Calculated properties

* Ga-site vacancy with 3 H atoms added, near the interface of Al2O3 on (0001) GaN, 0.8 Å into the GaN from interface 1, the Ga face, (0001), of GaN against Al2O3: HISS (remark: one site in one model; a broken-symmetry spin state; not checked against measurements) energy required to remove 3 H as free atoms, with the charge staying at 0 14.29 eV